Computed values

YVO4 (space group I41/amd); HSEsol; highest vibrational frequency at Γ including longitudinal-transverse optical splitting 1007 cm-1